First-principles data

- Pb3SSeTe (space group C2/m, #12), (100) slab, 13.0 Å film: HSE06 hybrid DFT mean NN distance 2.884 angstrom, vertical distance between the film's topmost and bottommost nuclei 11.87 angstrom, shortest interatomic contact 2.740 angstrom
- CoCu5Al4 (space group C2/m, #12), (010) slab, 5.9 Å film: r2SCAN meta-GGA mean NN distance 2.447 angstrom, vertical distance between the film's topmost and bottommost nuclei 4.220 angstrom, shortest interatomic contact 2.431 angstrom
- Co6BSn2 (space group Fm-3m, #225), (111) slab, 4.3 Å film: r2SCAN meta-GGA mean NN distance 2.099 angstrom, vertical distance between the film's topmost and bottommost nuclei 2.916 angstrom, shortest interatomic contact 1.932 angstrom
- Ta2W (space group Cmcm, #63), (001) slab, 9.2 Å film: r2SCAN meta-GGA mean NN distance 2.740 angstrom, vertical distance between the film's topmost and bottommost nuclei 6.907 angstrom, shortest interatomic contact 2.720 angstrom
- GeSiN2O (space group Cc, #9), (010) slab, 5.6 Å film: HSE06 hybrid DFT mean NN distance 1.662 angstrom, vertical distance between the film's topmost and bottommost nuclei 4.356 angstrom, shortest interatomic contact 1.607 angstrom
- rutile WO2, (101) slab, 7.1 Å film: r2SCAN meta-GGA mean NN distance 1.924 angstrom, vertical distance between the film's topmost and bottommost nuclei 5.841 angstrom, shortest interatomic contact 1.858 angstrom
- AlBAs2 (space group R3m, #160), (11-20) slab, 3.7 Å film: r2SCAN meta-GGA mean NN distance 2.141 angstrom, vertical distance between the film's topmost and bottommost nuclei 2.703 angstrom, shortest interatomic contact 1.961 angstrom
- RhAg8 (space group I4/mmm), (100) surface, 8.5 Å film: r2SCAN meta-GGA mean NN distance 2.786 angstrom, vertical distance between the film's topmost and bottommost nuclei 6.987 angstrom, shortest interatomic contact 2.746 angstrom
- ordered W0.4Mo0.6Se2 (space group Cm, #8), 2D sheet, 2 layers: r2SCAN+D3(BJ) mean NN distance 2.525 angstrom, thickness between the outermost atoms 9.857 angstrom, average interlayer spacing 6.534 angstrom
- ScPdGa (space group Pnma, #62), (001) slab, 7.5 Å film: r2SCAN meta-GGA mean NN distance 2.572 angstrom, vertical distance between the film's topmost and bottommost nuclei 6.334 angstrom, shortest interatomic contact 2.432 angstrom
- Hf3NbN4 (space group R-3m), (11-20) surface, 6.3 Å film: r2SCAN meta-GGA mean NN distance 2.145 angstrom, vertical distance between the film's topmost and bottommost nuclei 4.986 angstrom, shortest interatomic contact 2.114 angstrom
- stannite-type Cu2CdSiTe4, (100) slab, 9.1 Å film: DFT (PBEsol) mean NN distance 2.510 angstrom, vertical distance between the film's topmost and bottommost nuclei 9.348 angstrom, shortest interatomic contact 2.411 angstrom
- Y3C2 (space group P-3m1, #164), (11-20) slab, 7.2 Å film: r2SCAN meta-GGA mean NN distance 2.285 angstrom, vertical distance between the film's topmost and bottommost nuclei 5.496 angstrom, shortest interatomic contact 2.220 angstrom
- Sc2Ni2Si (space group C2/c), (010) surface, 7.5 Å film: r2SCAN meta-GGA mean NN distance 2.416 angstrom, vertical distance between the film's topmost and bottommost nuclei 6.257 angstrom, shortest interatomic contact 2.254 angstrom
- ordered Hg0.5Zn0.5S (space group R3m, #160), (11-20) slab, 4.0 Å film: HSE06 hybrid DFT mean NN distance 2.320 angstrom, vertical distance between the film's topmost and bottommost nuclei 2.536 angstrom, shortest interatomic contact 2.260 angstrom
- Ti2TaRu6Al3 (space group P-3m1, #164), (10-10) slab, 7.4 Å film: r2SCAN meta-GGA mean NN distance 2.516 angstrom, vertical distance between the film's topmost and bottommost nuclei 6.084 angstrom, shortest interatomic contact 2.405 angstrom
- Sn4PtS9Se (space group Cm, #8), 2D sheet, 2 layers: r2SCAN+D3(BJ) mean NN distance 2.510 angstrom, thickness between the outermost atoms 8.949 angstrom, average interlayer spacing 5.910 angstrom
- Cs2TlVF6, (110) thin film, about 13 Å thick, with Cl for the outermost F: DFT (PBEsol) mean NN distance 2.259 angstrom, thickness between the outermost atoms 12.93 angstrom, distance from a substituent to the closest unsubstituted atom of the slab 2.302 angstrom
- ordered TlBr0.8I0.2 (space group C2/m, #12), (100) slab, 20.3 Å film: HSE06 hybrid DFT mean NN distance 3.253 angstrom, vertical distance between the film's topmost and bottommost nuclei 18.99 angstrom, shortest interatomic contact 3.056 angstrom
- Mg6La2Ge3, (10-10) thin film, about 7 Å thick (on the ordered crystal's own axes), with Si for the outermost Ge: DFT (PBEsol) mean NN distance 2.762 angstrom, thickness between the outermost atoms 5.288 angstrom, distance from a substituent to the closest unsubstituted atom of the slab 2.579 angstrom
- Nb3IrPt2 (space group P4/mmm, #123), (101) slab, 5.5 Å film: r2SCAN meta-GGA mean NN distance 2.685 angstrom, vertical distance between the film's topmost and bottommost nuclei 4.523 angstrom, shortest interatomic contact 2.653 angstrom
- InBi3Te4 (space group I4/mmm, #139), (100) slab, 12.8 Å film: r2SCAN meta-GGA mean NN distance 3.098 angstrom, vertical distance between the film's topmost and bottommost nuclei 10.12 angstrom, shortest interatomic contact 3.050 angstrom
- In3SbS6 (space group P2_1/m, #11), (010) slab, 7.7 Å film: r2SCAN meta-GGA mean NN distance 2.450 angstrom, vertical distance between the film's topmost and bottommost nuclei 8.032 angstrom, shortest interatomic contact 2.388 angstrom
- Au4Si (space group I-42m), (110) surface, 12.0 Å film: r2SCAN meta-GGA mean NN distance 2.456 angstrom, vertical distance between the film's topmost and bottommost nuclei 10.90 angstrom, shortest interatomic contact 2.396 angstrom